First-principles data

With r²SCAN+rVV10, we obtain for one CO2 molecule in densified amorphous SiO2 (at one cell's lowest site, centred 2.66 Å from the nearest atom of the undisturbed glass, closest contact C to O 2.73 Å, at rest) (remark: the glass is a bond-switching model) an atoms-in-molecules (AIM) net molecular charge of -0.03 e, a longest intramolecular bond length of 1.170 Å, a Δr_max of the host atoms of 0.17 Å and an E_strain (glass) of 0.05 eV.
With r²SCAN+rVV10, we obtain for the reaction In(CH3)3(g) → In(CH3)2* + CH3* (dissociative adsorption; In(CH3)2 goes to the P atom and CH3 to the In atom) at the two atoms of one dimer (bare In and bare P) on clean mixed-dimer InP(001)-(2×4) surface (in-plane supercell area 2.77 nm²) (remark: this method missed its lab check on barriers) an energy barrier measured from the adsorbed state of 0.24 eV, a transition-state energy relative to the separated reactants of -0.71 eV and a reverse reaction barrier of 0.67 eV.
Calculations on an O atom (bonded to 4 Zn at 1.93 to 2.08 Å) in amorphous GaZnO_x (Ga/Zn = 1/5) (quenched, defect-free, sample ID 2) with r2SCAN meta-GGA (remark: such values missed their lab check; a learned potential made the glass) yield a C_Q(¹⁷O) of -2.03 MHz and an electric field gradient asymmetry parameter of 0.87.
With r2SCAN meta-GGA, we obtain for a N_i-N_i pair in Si (charge 0, C2h symmetry, atom: one of the defect's two N, with 3 Si as neighbours) a highest local vibrational mode (LVM) frequency with only this atom allowed to move of 959 cm-1, an Einstein wavenumber along the intermediate principal axis (all other atoms fixed) of 656 cm-1 and an Einstein wavenumber along the softest principal axis (all other atoms fixed) of 293 cm-1.